Computed values

At the r2SCAN on r2SCAN+rVV10 geometries level, an antipolar Pbca Hf0.5Zr0.5O2 (100) slab in vacuum (6 cation layers) (3 H2O adsorbed on each side of the slab per 27 Å² cell, Hf and Zr on alternating planes, indexed to a 10.0 × 5.2 × 5.1 Å bulk cell) (remark: not checked against measurements; some molecules are loosely bound and turn easily; sensitive to the arrangement of H) shows an abs(E_vac(top face) − E_vac(bottom face)) of 1.38 eV.
According to LDA on r2SCAN+rVV10 geometries, a free-standing ZrO2 slab (parent phase: cubic Fm-3m, orientation: (110), cation layers: 8) (H2O uptake: 2 per 36 Å² per face) (remark: not checked against measurements; the film left that phase as it relaxed, and what it became depends on the search; sensitive to the arrangement of H) has an abs(E_vac(top face) − E_vac(bottom face)) of 0.02 eV.